Computed values

| Formula | Symmetry | System | Method | Remark | Defect formation energy at the valence band maximum (q = -3) [eV] |
|---|---|---|---|---|---|
| monoclinic hafnium(IV) oxide | P21/c, monoclinic | nickel substituting for hafnium, with the pure elements as reservoirs | DFT-HSE06 | a hybrid suits this metal reservoir poorly; not checked against measurements | 18.75 |